Q: What does PBEsol give for Bi₃Sb₂S (P3̄m1, No. 164)?
A: The compression modulus is 61 GPa.

Q: What does MACE-MPA-0 (machine-learned potential) give for ZrRu2Sn (Fm-3m) (-0.5% biaxial strain in the (001) plane) (remark: without LO-TO splitting)?
A: The highest phonon wavenumber at q = 0 (without LO–TO splitting) is 214 cm⁻¹.

Q: What does PBEsol give for Cd₃HgS₂Te₂ (P3m1, No. 156) (+2% [0001] uniaxial strain, lateral dimensions fixed)?
A: The energy relative to the unstrained structure is 2.912 meV/atom and the stress along the uniaxial loading direction (positive for tension) is 1.578 GPa.

Q: What does r2SCAN give for SrBi₂HfO₆ (R3, No. 146) (at p = 4 GPa) (remark: without LO-TO splitting)?
A: The highest phonon wavenumber at q = 0 (without LO–TO splitting) is 647 cm⁻¹.

Q: What does HISS give for Ti₄InC₂P (P6̄m2, No. 187)?
A: The calculated energy band gap is 0.00 eV.

Q: What does r2SCAN give for CaAg₂Te₂ (P3̄m1, No. 164)?
A: The second-order elastic constant C13 is 32.52 GPa, the second-order elastic constant C33 is 73.51 GPa, the second-order elastic constant C44 is 12.54 GPa, the νH is 0.346, the longitudinal sound speed in the polycrystalline material is 3.321 km/s and the speed of sound (shear waves, polycrystal) is 1.611 km/s.

Q: What does rigid-ion Morse (force field) give for Mg5Zn2O7 (I4/mmm)?
A: The second-order elastic constant C44 is 109.9 GPa, the νH is 0.251, the longitudinal sound speed in the polycrystalline material is 8.237 km/s, the speed of sound (shear waves, polycrystal) is 4.752 km/s and the Debye characteristic temperature from elastic data is 744.5 K.

Q: What does optB86b-vdW give for cooperite (PtS) ((110)-plane biaxial strain: -2.4%)?
A: The frequency of the lowest Γ-point optical mode (negative values denote imaginary frequencies) is 102.8 cm⁻¹.

Q: What does HSEsol+SOC give for Ta₅Mo₃ (P4/mmm, No. 123)?
A: The electronic density of states near the Fermi level (within about 0.2 eV) is 0.714 states/eV per atom.

Q: What does WC give for V6GaSb (Pm-3)?
A: The electronic density of states near the Fermi level (within about 0.2 eV) is 1.629 states/eV per atom.

Task: estimate the r2SCAN result for HfTiTe₄ (I4̄m2, No. 119).
Answer: electronic density of states near the Fermi level (within about 0.4 eV) 0.520 states/eV per atom

Task: estimate the AM05 result for LuGaAl₂O₆ (R3m, No. 160).
Answer: mean atomic volume 10.6 Å^3/atom

Task: estimate the HSE06 result for Ca3CoC4 (C2/m).
Answer: formation energy -0.01 eV atom⁻¹

Task: estimate the r2SCAN result for ScIr₂Ga (Fm3̄m, No. 225) ((110)-plane biaxial strain: -2%).
Answer: mean atomic volume 14.6 Å^3/atom

Task: estimate the PBEsol result for La₆MoO₁₂ (R3̄, No. 148) (biaxially strained by +1.5% in the (101̄0) plane, cell otherwise fixed).
Answer: static εr 37.3

Q: What does MACE-MPA-0 (machine-learned potential) give for MgIn₂SiN₄ (I4̄2m, No. 121)?
A: The mean atomic volume is 13.2 Å^3/atom.

Q: What does SevenNet-0 (machine-learned potential) give for LiNi₂Sb (Fm3̄m, No. 225)?
A: The mean atomic volume is 13.5 Å^3/atom.

Task: estimate the HISS result for KHCl₂ (I4/mcm, No. 140) (in the KHBr₂ lattice).
Answer: calculated energy band gap 7.00 eV

Q: What does PBEsol give for Mg₃ZnO₄ (Pm3̄m, No. 221) (remark: without LO-TO splitting)?
A: The highest phonon wavenumber at q = 0 (without LO–TO splitting) is 517 cm⁻¹.

Q: What does r2SCAN give for Au4GaAl3 (P4/mmm)?
A: The mean atomic volume is 16.5 Å^3/atom.

Q: What does PET-OMat-S (machine-learned potential) give for ZrIrPtAu (Pmmm)?
A: The modulus of rigidity (Hill average) is 87.95 GPa, the Hill Young's modulus EH is 230.8 GPa, the νH is 0.312, the longitudinal sound speed in the polycrystalline material is 4.390 km/s, the speed of sound (shear waves, polycrystal) is 2.295 km/s and the Debye characteristic temperature from elastic data is 298.5 K.

Task: estimate the PBEsol result for Ti2ZrVGe2 (P-4m2) (-1.5% biaxial strain in the (001) plane, other dimensions held).
Answer: calculated energy band gap 0.00 eV

Task: estimate the PBEsol result for Li₂BaBiP (I4mm, No. 107).
Answer: mean atomic volume 23.5 Å^3/atom

Task: estimate the r2SCAN result for CaO₂ (C2/c, No. 15) (uniaxial strain ∥ [010]: +3%).
Answer: mean atomic volume 12.5 Å^3/atom

Q: What does LDA give for BaSb2As2O11 (R-3m)?
A: The mean atomic volume is 15.1 Å^3/atom.

Task: estimate the AM05 result for IrNiIn₄ (P4/mmm, No. 123) (in the IrNiSn₄ lattice).
Answer: electronic density of states near the Fermi level (within about 0.2 eV) 0.472 states/eV per atom

Task: estimate the MACE-MPA-0 (machine-learned potential) result for In4O5Te (C2/m).
Answer: frequency of the lowest Γ-point optical mode (negative values denote imaginary frequencies) -45.35 cm⁻¹

Task: estimate the r2SCAN+D3(BJ) result for 1T-HfSe₂ (remark: doubtful: two programs disagree under rev-vdW-DF2).
Answer: κL,c(300 K) 2.147 W m-1 K-1

Q: What does r2SCAN give for Y₂NiAg (Amm2, No. 38)?
A: The frequency of the lowest Γ-point optical mode (negative values denote imaginary frequencies) is 97.11 cm⁻¹.

Q: What does PBEsol give for Zn₄STe₃ (P3m1, No. 156)?
A: The second-order elastic constant C13 is 31.40 GPa, the second-order elastic constant C33 is 108.1 GPa, the second-order elastic constant C44 is 20.46 GPa, the νH is 0.304, the longitudinal sound speed in the polycrystalline material is 3.984 km/s and the speed of sound (shear waves, polycrystal) is 2.115 km/s.

Task: estimate the rMS-RPBEl result for Pd5SiP (P4/mmm).
Answer: electronic density of states near the Fermi level (within about 0.2 eV) 0.436 states/eV per atom

Task: estimate the r2SCAN+SOC result for BaLaRu₂Ge₂ (P4mm, No. 99).
Answer: electronic density of states near the Fermi level (within about 0.2 eV) 0.640 states/eV per atom